Calculated properties

CoPdNi4 (P3m1), +1.2% uniaxial strain along [11-20] by GGA-PBEsol → atomic volume 11.3 Å3/atom